{"formula": "Sn(NMe2)4 adsorbed on bare GaN(10-10)", "case": "coverage 1.01 per nm², intact", "xc": "r2SCAN+rVV10", "adsorption-induced deformation energy of the surface [eV]": 0.87, "deformation energy of the adsorbate [eV]": 2.47, "adsorbate-surface interaction energy E_int at the adsorbed geometry [eV]": -8.09, "non-local dispersion part of the adsorption energy [eV]": -1.10}
{"formula": "MoOCl4 on Si(111) whose top Si atoms each carry one H", "case": "molecular adsorption, coverage 0.87 nm⁻²", "xc": "r2SCAN+rVV10", "remark": "the gap nearly closes, so it's sensitive to the cell and method", "adsorption-induced deformation energy of the surface [eV]": 0.02, "deformation energy of the adsorbate [eV]": 0.02, "adsorbate-surface interaction energy E_int at the adsorbed geometry [eV]": -0.65, "non-local dispersion part of the adsorption energy [eV]": -0.32, "change in vibrational zero-point energy (ZPE) due to adsorption [eV]": 0.00, "highest harmonic wavenumber of the adsorbate [1/cm]": 1058}
{"formula": "ZrCp(NMe2)3 adsorbed on hydroxylated bixbyite In2O3(111), with 3.4 bridging OH per nm²", "case": "coverage 0.56 per nm², intact", "xc": "r2SCAN+rVV10", "remark": "a bond of the surface opens", "adsorption-induced deformation energy of the surface [eV]": 1.81, "deformation energy of the adsorbate [eV]": 1.82, "adsorbate-surface interaction energy E_int at the adsorbed geometry [eV]": -5.39, "non-local dispersion part of the adsorption energy [eV]": -1.05}
{"formula": "CH3 adsorbed on the clean m-HfO2(-111) surface", "case": "molecular adsorption, coverage 0.76 nm⁻²", "xc": "r2SCAN+rVV10", "adsorption-induced deformation energy of the surface [eV]": 0.04, "deformation energy of the adsorbate [eV]": 0.01, "adsorbate-surface interaction energy E_int at the adsorbed geometry [eV]": -0.57, "non-local dispersion part of the adsorption energy [eV]": -0.14, "change in vibrational zero-point energy (ZPE) due to adsorption [eV]": 0.08, "highest harmonic wavenumber of the adsorbate [1/cm]": 3258}
{"formula": "N2 on the fluorinated anatase TiO2(101) surface, terminal F 5.2 nm⁻², bridging F 5.2 nm⁻²", "case": "molecular adsorption, coverage 0.86 nm⁻²", "xc": "r2SCAN+rVV10", "adsorption-induced deformation energy of the surface [eV]": 0.00, "deformation energy of the adsorbate [eV]": 0.00, "adsorbate-surface interaction energy E_int at the adsorbed geometry [eV]": -0.13, "non-local dispersion part of the adsorption energy [eV]": -0.09, "change in vibrational zero-point energy (ZPE) due to adsorption [eV]": 0.02, "highest harmonic wavenumber of the adsorbate [1/cm]": 2429}
{"formula": "OH adsorbed on α-cristobalite SiO2(101) with 4.9 OCH3 per nm²", "case": "molecular adsorption, coverage 0.61 nm⁻²", "xc": "r2SCAN+rVV10", "remark": "at best metastable, as a reacted form is lower in r2SCAN+rVV10", "adsorption-induced deformation energy of the surface [eV]": 1.54, "deformation energy of the adsorbate [eV]": 0.00, "adsorbate-surface interaction energy E_int at the adsorbed geometry [eV]": -1.85, "non-local dispersion part of the adsorption energy [eV]": -0.13, "change in vibrational zero-point energy (ZPE) due to adsorption [eV]": 0.15, "highest harmonic wavenumber of the adsorbate [1/cm]": 3764}
{"formula": "SiMe3(OMe) adsorbed on bare monoclinic ZrO2(-111)", "case": "molecular adsorption, coverage 0.75 nm⁻²", "xc": "r2SCAN+rVV10", "remark": "at best metastable, as a reacted form is lower in r2SCAN+rVV10", "adsorption-induced deformation energy of the surface [eV]": 0.18, "deformation energy of the adsorbate [eV]": 0.11, "adsorbate-surface interaction energy E_int at the adsorbed geometry [eV]": -1.58, "non-local dispersion part of the adsorption energy [eV]": -0.48}
{"formula": "adsorbed NH2 on bare amorphous Al2O3", "case": "molecular adsorption, coverage 0.90 nm⁻²", "xc": "r2SCAN+rVV10", "remark": "one small patch, and a learned potential made the glass", "adsorption-induced deformation energy of the surface [eV]": 0.43, "deformation energy of the adsorbate [eV]": 0.03, "adsorbate-surface interaction energy E_int at the adsorbed geometry [eV]": -2.18, "non-local dispersion part of the adsorption energy [eV]": -0.08, "change in vibrational zero-point energy (ZPE) due to adsorption [eV]": 0.16, "highest harmonic wavenumber of the adsorbate [1/cm]": 3595}
{"formula": "CF4 adsorbed on fluorinated rutile SnO2(110), with 4.7 terminal F and 4.7 bridging F per nm²", "case": "coverage 0.78 per nm², intact", "xc": "r2SCAN+rVV10", "adsorption-induced deformation energy of the surface [eV]": 0.00, "deformation energy of the adsorbate [eV]": 0.00, "adsorbate-surface interaction energy E_int at the adsorbed geometry [eV]": -0.25, "non-local dispersion part of the adsorption energy [eV]": -0.16, "change in vibrational zero-point energy (ZPE) due to adsorption [eV]": 0.02, "highest harmonic wavenumber of the adsorbate [1/cm]": 1259}
{"formula": "SiH2I2 on freestanding 1L-WSe2", "case": "molecular adsorption, coverage 0.66 nm⁻²", "xc": "r2SCAN+rVV10", "adsorption-induced deformation energy of the surface [eV]": 0.00, "deformation energy of the adsorbate [eV]": 0.00, "adsorbate-surface interaction energy E_int at the adsorbed geometry [eV]": -0.43, "non-local dispersion part of the adsorption energy [eV]": -0.33, "change in vibrational zero-point energy (ZPE) due to adsorption [eV]": 0.01, "highest harmonic wavenumber of the adsorbate [1/cm]": 2256}
{"formula": "EtSH adsorbed on β-Si3N4(10-10) with 4.5 NH2 and 4.5 NH per nm²", "case": "molecular adsorption, coverage 0.76 nm⁻²", "xc": "r2SCAN+rVV10", "adsorption-induced deformation energy of the surface [eV]": 0.07, "deformation energy of the adsorbate [eV]": 0.01, "adsorbate-surface interaction energy E_int at the adsorbed geometry [eV]": -0.67, "non-local dispersion part of the adsorption energy [eV]": -0.32}
{"formula": "Ta(NtBu)(NEt2)3 adsorbed on bare wurtzite ZnO(10-10)", "case": "molecular adsorption, coverage 0.54 nm⁻²", "xc": "r2SCAN+rVV10", "adsorption-induced deformation energy of the surface [eV]": 1.07, "deformation energy of the adsorbate [eV]": 3.26, "adsorbate-surface interaction energy E_int at the adsorbed geometry [eV]": -7.48, "non-local dispersion part of the adsorption energy [eV]": -1.32}